DFT results

At the r2SCAN level, Tm6Ni13Zn3 (R-3m) shows a mass density of 9.93 g/cc, an energy above the lowest-energy combination of other phases of 13 meV/atom and a DOS at EF of 0.52 per eV per atom.
According to r2SCAN, Zr2Ta2In2C3 (P-3m1) has a mean atomic volume of 15.5 A^3/atom.
At the r2SCAN level, WNi9Pt2 (C2/m) shows a shear modulus G of 97 GPa and a Young's modulus of 257 GPa.
At the r2SCAN level, Hf3CoSi3 (Cmcm) shows a B0 of 176 GPa.
According to r2SCAN+rVV10, against HSE06's band edges, an interstitial H atom in TaBr3Cl (C2/m) (remark: relaxed again to an a axis 11% shorter than its try's) has a position of the defect's donor level below E_CBM of 0.91 eV, an acceptor energy level EA measured from the top of the valence band of 1.54 eV, a depth of the deepest CTL from the closest band edge of 0.91 eV and an E_f(H_i⁺, EF = E_VBM) of 0.36 eV.
At the HSE06 level, KGdCuWO6 (P1) shows an enthalpy of formation of -2.21 eV/atom.
According to r2SCAN+rVV10, In6IrO12 (R-3) has a total magnetic moment per atom of 0.00 μB per atom.
According to r2SCAN, Lu2IrO6 (P42/mnm) has a shear modulus G of 71 GPa and a Young's modulus of 188 GPa.
According to r2SCAN, the (001) facet of Sr2IrVO6 (I4/m) (remark: on (001), C next to Sr and V, H to O) has a final-state energy for CH4 dissociation onto adjacent sites (r2SCAN) of -0.28 eV.
At the r2SCAN+rVV10 level, In4SnBi2Te (Cm) shows a total magnetic moment per atom of 0.00 μB per atom.
At the r2SCAN level, TlNb13O33 (Pmmm) shows a fraction of the Wulff shape covered by the predominant {hkl} family of 80 % and an equilibrium morphology flatness of 7.86.
According to HSE06, CaSb3S3Br5 (Pm) has a calculated direct band gap of 2.64 eV and a calculated band gap including spin-orbit coupling of 2.43 eV.
According to PBEsol, Rb3Zr2I7 (C2/c) has a mean atomic volume of 39.6 A^3/atom.
At the r2SCAN+U level, Ac3FeAl2O9 (C2/m) shows an enthalpy of formation of -3.40 eV/atom.
At the r2SCAN+rVV10 level, the (21-30) facet of InN (P63mc) shows a surface formation energy of 1.79 J m-2.
According to r2SCAN, a neutral Sn vacancy defect in La5RhSn4 (Cmcm) has a change in net magnetic moment per vacancy of 0.28 μ_B.
According to r2SCAN, the (001) facet of Na3LiNiSn4O12 (P2/m) (on: anion) has an anion-site adsorption energy of CH3 of -0.07 eV.
At the r2SCAN level, Sr4Ti3GeO12 (Im-3m) shows a shear modulus G of 125 GPa and a Young's modulus of 308 GPa.
According to r2SCAN+rVV10, the (110) surface of Zn3AsTe2 (Pbca) (remark: perhaps lowered by a distortion) has a surface formation energy of 0.51 J m-2.
At the r2SCAN level, Bi2O5 (C2/c) shows a mass density of 8.77 g/cc, an energy above the lowest-energy combination of other phases of 213 meV/atom and an energy of cohesion of 3.42 eV/atom.
At the r2SCAN level, MoOsC (P63mc) shows a B0 of 368 GPa.
According to r2SCAN+U ΔSCF, scaled to measurement, Li2Ba3H4OCl2 (I4/mmm) (site: Ba2) has a predicted lowest Ce³⁺ 4f → 5d excitation energy of 2.97 eV.
According to r2SCAN+rVV10, CsAlOTe (Cmcm) has a mass density of 4.16 g/cc, an energy above the lowest-energy combination of other phases of 218 meV/atom and an energy of cohesion of 4.34 eV/atom.
At the r2SCAN+rVV10 level, Zn7AlOF15 (Pmm2) shows a mass density of 4.89 g/cc, an energy above the lowest-energy combination of other phases of 36 meV/atom and an energy of cohesion of 4.04 eV/atom.
According to r2SCAN, ordered Ti2In0.5Al0.5N (Pmmn) has a mass density of 5.48 g/cc, an energy above the lowest-energy combination of other phases of 9 meV/atom, an energy of cohesion of 5.53 eV/atom and a DOS at EF of 0.48 per eV per atom.
At the r2SCAN+rVV10 level, La3SbHO2Cl (P4/nmm) shows a total magnetic moment per atom of 0.00 μB per atom.
At the r2SCAN+rVV10 level, Ga2Al7As9 (P3m1) shows a total magnetic moment per atom of 0.00 μB per atom.
At the DD-r2SCANH with spin-orbit coupling level, Bi2WO6 (Pca21) shows a DD-r²SCANH direct–fundamental gap difference Eg,dir − Eg of 0.00 eV.
At the r2SCAN level, Zr2Si2SeS (P4mm) shows a weighted surface energy γ̄ (Wulff shape) of 0.53 J m-2, a fraction of the Wulff shape covered by the predominant {hkl} family of 74 %, an equilibrium morphology flatness of 5.77, an equilibrium crystal shape (ECS) elongation of 1, a sphericity of the Wulff shape of 0.59 and a formation energy of a 5 nm nanoparticle of -1.149 eV/atom.
According to the study of a defect (r2SCAN, against HSE06's band edges), an interstitial H atom in HoZnPO (P4/nmm) has an E_f(H_i⁺, EF = E_VBM) of 0.99 eV and a ΔEf of the defect at midgap under optimal growth conditions for its formation of 1.99 eV.
According to r2SCAN+U, CuMgVO4 (Imma) has a total magnetic moment per atom of 0.00 μB per atom.
According to r2SCAN, beta-Zn2V2O7 has a total magnetic moment per atom of 0.00 μB per atom.